According to rVV10, NbS2 (R-3m) (at 0.5 GPa) has a lowest optical phonon frequency at Γ (imaginary shown as negative) of 204.1 cm⁻¹.
According to HSE06+D3(BJ), ZrPtS2Se2 (Pm, no. 6) has a V/N of 20.4 Å³/atom.
At the r2SCAN+rVV10 level, CGe2Si2 (R3m) shows an average DOS within approximately ±0.2 eV of the Fermi level of 0.118 states/eV per atom.
At the rev-vdW-DF2 level, InSbO2 (P63/mmc, no. 194) shows a ΔEf of -1.33 eV atom⁻¹.
At the LDA level, Mg5ZnS2Se2Te2 (P1, no. 1) (remark: doubtful: it includes the strain energy of another functional's geometry) shows a formation energy referenced to the Cm phases of Zn3SSeTe and Mg3SSeTe of 16.09 meV atom⁻¹.
According to r2SCAN+SOC, intermetallic Pt6CdAg3 (Pm, no. 6) (+2.25% equibiaxial strain in (010), other strain components zero) has a calculated bandgap energy of 0.00 eV.
At the PBEsol level, ScB4N5 (I-4m2, no. 119) shows an average DOS within approximately ±0.2 eV of the Fermi level of 0.217 states/eV per atom.
According to r²SCAN, BaSnO3 (Cmcm) has a ΔEf of -2.31 eV atom⁻¹.
According to rVV10, Bi3SbSSeTe4 (Cm, no. 8) has an electron band mass of 0.15 m0.
According to rVV10, ZrSe3 (zirconium triselenide) (P21/m, no. 11) (-1% axial strain in the [010] direction) has a lowest optical phonon frequency at Γ (imaginary shown as negative) of 42.46 cm⁻¹.
According to r2SCAN+rVV10, LaPdTe (lanthanum palladium telluride) (P-6m2, no. 187) has a V/N of 25.2 Å³/atom.
According to LDA, intermetallic FeRu3 (C2/m, no. 12) (remark: not the ground state) has a calculated bandgap energy of 0.00 eV.
According to r2SCAN+SOC, Ti3Ge (titanium germanide) (Pm-3m, no. 221) has a V/N of 16.0 Å³/atom.
At the r²SCAN level, Rh2ZnSi (rhodium zinc silicide) (P4/mmm, no. 123) (lattice parameters set to Rh2ZnAl values) shows a phonon-limited in-plane resistivity ρab at 300 K of 14.36 uOhm cm, a c-axis electron-phonon resistivity at 300 K of 18.96 uOhm cm, an electron-phonon mass enhancement parameter λ of 0.384 and a 300 K electron mean free path of 15.17 nm.
At the HSE06+BSE level, Cs4HCl2Br (P2/m, no. 10) shows an Eb (lowest direct exciton) of 1.350 eV, a lowest optically allowed excitonic transition energy of 3.087 eV and an index of refraction at 589 nm (excitons included) of 1.849.
At the PET-OMAD-S+D3(BJ) (machine-learned potential) level, Ag2HgSnSeS3 (Cm, no. 8) shows a GH of 12.30 GPa, a Hill Young's modulus EH of 34.00 GPa, a highest phonon frequency at q = 0 for the cell used in the calculation of 336.8 cm⁻¹, a formation energy referenced to the I-42m phases of Ag2HgSnS4 and Ag2HgSnSe4 of -0.196 meV atom⁻¹, a Poisson's ratio νH in the Hill approximation of 0.382 and a polycrystalline P-wave velocity of 3.227 km s⁻¹.
At the PET-MAD-S 1.6 (machine-learned potential) level, SnGe3Si8 (P3m1, no. 156) shows a V/N of 21.9 Å³/atom.
According to PET-MAD-S 1.6 (machine-learned potential), ordered Cs1.5Rb0.5CuP (Pm, no. 6) has a bulk modulus of 25 GPa.
According to LAK, ordered Si0.5Ge0.25Sn0.25 (Cm, no. 8) has a ΔEf of 0.60 eV atom⁻¹.
According to PBEsol, orthorhombic beryllium silicon nitride (remark: without LO-TO splitting) has a highest phonon wavenumber at q = 0 (without LO–TO splitting) of 929 cm⁻¹.
At the r²SCAN level, Zr4AlC2P (P-6m2) shows an average DOS within approximately ±0.2 eV of the Fermi level of 0.399 states/eV per atom.
According to SevenNet-l3i5+D3(BJ) (machine-learned potential), ordered Ga0.2In0.8P0.4As0.6 (Imm2, no. 44) (+1% (001) biaxial strain) has a V/N of 26.4 Å³/atom.
At the HSE06+D3(BJ) level, ordered Hf0.25Zr0.75S2 (Pm, no. 6) shows a calculated bandgap energy of 1.34 eV.
According to PBEsol, SrLiSb (strontium lithium antimonide) (P-6m2, no. 187) (remark: without LO-TO splitting) has a highest phonon wavenumber at q = 0 (without LO–TO splitting) of 388 cm⁻¹.
According to r2SCAN+D3(BJ), SrCaNBr (R-3m, no. 166) (remark: doubtful: it includes the strain energy of another functional's geometry) has a ΔEf of -1.70 eV atom⁻¹.
According to optB88-vdW, ordered HfSi0.5Ge0.5 (Amm2, no. 38) (lattice parameters set to Ti2SiGe values) has an average DOS within approximately ±0.2 eV of the Fermi level of 0.218 states/eV per atom.
At the r²SCAN level, ordered Ba0.75Ca0.25Te (Cmmm, no. 65) (+1% (001) biaxial strain) shows a maximum first-shell Ca–neighbour separation r_max of 3.374 Å and an out-of-plane strain ε⊥ for the (001) orientation of -0.718 %.
At the LAK level, intermetallic MgY2Ag (P4/mmm, no. 123) shows a V/N of 26.7 Å³/atom.
At the PET-OMat-S (machine-learned potential) level, Au2Ag8InSn (Cm) shows a V/N of 18.9 Å³/atom.
At the MS0 level, ordered PbHf0.5Ti0.5O3 (Imm2, no. 44) (at 12 GPa) shows a calculated bandgap energy of 1.62 eV.
At the PBEsol level, intermetallic PdNi2Ga (P4/mmm, no. 123) (+1.6% (110) biaxial strain) shows a lowest optical phonon frequency at Γ (imaginary shown as negative) of 115.2 cm⁻¹.
According to SevenNet-0 (machine-learned potential), Co3PtN (cobalt platinum nitride) (Pm-3m, no. 221) (+1% (001) biaxial strain) (remark: without LO-TO splitting) has a highest phonon wavenumber at q = 0 (without LO–TO splitting) of 388 cm⁻¹.